Q: What does rev-vdW-DF2 on r2SCAN+rVV10 geometries give for the reaction Si-O + HBr → Si-Br + H-O of one molecule with one Si-O bond in Si2N2O (amorphous) (for the bond with the lowest-energy transition state found) (remark: barely checked against measurements; a learned potential made the glass; probably about 0.2 eV too low, to judge by coupled cluster on molecules; the attacked bond doesn't fully break)?
A: The barrier height from the molecule's lowest-energy configuration adjacent to the bond is 0.26 eV.

Task: estimate the rev-vdW-DF2 result for Rh(111) with adsorbed Al(CH3)2F (remark: some starts fell apart, so it may be short-lived).
Answer: nearest surface Rh distance from adsorbate Al 2.45 Å, nearest surface Rh distance from adsorbate C 2.18 Å, longest Al-C bond length in the adsorbate 2.29 Å and r(Al–F) within the adsorbate 1.67 Å

Task: estimate the ωB97M-V//ωB97X-D3(BJ) result for dissociative ionization of gaseous C3H8 by electron impact to give C2H5 + CH3⁺ + 2 e⁻ (parent molecule: propane).
Answer: thermochemical threshold Eth(0 K) 13.50 eV

Task: estimate the PBE0-D3(BJ)//ωB97X-D3(BJ) result for the electron-induced loss of a singly charged fluorine cation from gas-phase CF3CHF leaving neutral C2HF3 and 2 free electrons (parent molecule: 1,2,2,2-tetrafluoroethyl radical) (remark: not checked against measurements).
Answer: thermochemical threshold Eth(0 K) 20.37 eV